Computed values

crystal & symmetry & system & theory & result \\
\hline
Fe4TeSO12 & Cmmm & - & HSEsol & net moment 0.56 μB/atom \\
hexagonal Cs$_{2}$Se (cesium selenide) & P6$_{3}$/mmc & at 0.5 GPa & r²SCAN & volume 40.7 Å³/atom \\
Pb2LaNbO6 & Pmm2 & -3% uniaxial strain along [001] & r²SCAN & energy relative to the unstrained cell 1.720 meV/atom; uniaxial stress, positive in tension -1.026 GPa \\
Ag5CuSn2 & Pm & +2.4% biaxial strain in the (001) plane & GGA-PBEsol & volume 17.8 Å³/atom \\